Computed values

Crystal  Space group  Method  Remark  Highest phonon wavenumber at q = 0 (without LO–TO splitting) [cm^-1]
monoclinic Hg₂WO₄  C2/c  r2SCANh  without LO-TO splitting  929
antifluorite Mg₂Ge  -  r2SCAN  without LO-TO splitting  264
K5Li3Ti8O8(AsO4)8  P1  r2SCANh  without LO-TO splitting  970
BiScO3  R3c  r2SCAN  without LO-TO splitting  668